hexagonal BN, boron–nitrogen defect pair (B_N–N_B), at the measured lattice, charge -1, spin 1/2, about C1 symmetry, nucleus: B with 2 N at 1.38 to 1.47 Å and 1 B at 1.60 Å, 1.6 Å from the atom with the most spin by r2SCAN on HSE06 geometries (remark: this charge is never the stable one; in a test radical the isotropic part was over 25% off the all-electron value) -> isotropic ¹¹B hyperfine coupling constant 8.74 MHz, A_dip(¹¹B) (A∥ = A_iso + 2A_dip) 17.0 MHz